Computed values

GGA-PBEsol run on Fe₂Co₃Cu₃ (space group P4mm, tetragonal) finished: lattice parameter a = 3.554 angstrom, length of lattice vector c = 6.951 angstrom
GGA-PBE run on Cs₂BiSbO₄ (space group C2, monoclinic) finished: lattice parameter a = 8.377 angstrom, b lattice parameter = 9.956 angstrom, length of lattice vector c = 5.891 angstrom, cell angle beta (conventional cell) = 123.2 deg
GGA-PBEsol run on GeSi₅C₅Sn (space group P3m1, trigonal), substitutional gallium on the silicon site (GaSi) (site 1 of 5), 1-in-15 replacement finished: lattice parameter a = 3.240 angstrom, length of lattice vector c = 16.73 angstrom, ⟨d⟩ from the doped site to its 4 NNs = 2.072 angstrom, relative change in volume per atom = 1.238 %
LDA run on InAlPAs (space group R3m, rhombohedral), substitutional germanium on the indium site (GeIn), 1-in-7 replacement finished: lattice parameter a = 4.018 angstrom, length of lattice vector c = 20.00 angstrom, ⟨d⟩ from the doped site to its 4 NNs = 2.428 angstrom, relative change in volume per atom = -1.174 %
r²SCAN run on Cu₂ZnSnS₄ (copper zinc tin sulfide) (space group I4̄2m, tetragonal), substitutional aluminum on the tin site (AlSn), 1-in-4 replacement finished: lattice parameter a = 5.359 angstrom, length of lattice vector c = 10.84 angstrom, ⟨d⟩ from the doped site to its 4 NNs = 2.276 angstrom, relative change in volume per atom = -1.805 %
GGA-PBE run on Ga3AlO6 (space group R3), Cd substituting for Al, 1 in 4 finished: lattice parameter a = 5.059 angstrom, length of lattice vector c = 13.67 angstrom, ⟨d⟩ from the doped site to its 6 NNs = 2.217 angstrom, relative change in volume per atom = 3.604 %
GGA-PBE run on In2S2Se (space group C2), Br substituting for S (site 1 of 3), 12.5% Br finished: lattice parameter a = 11.91 angstrom, b lattice parameter = 6.843 angstrom, length of lattice vector c = 7.219 angstrom, ⟨d⟩ from the doped site to its 4 NNs = 3.018 angstrom, relative change in volume per atom = 4.255 %
GGA-PBE run on HfTiGe₂O₈ (space group I4̄m2, tetragonal), substitutional gallium on the germanium site (GaGe) (site 1 of 2), 1-in-4 replacement finished: lattice parameter a = 6.547 angstrom, length of lattice vector c = 6.385 angstrom, ⟨d⟩ from the doped site to its 4 NNs = 1.857 angstrom, relative change in volume per atom = 0.997 %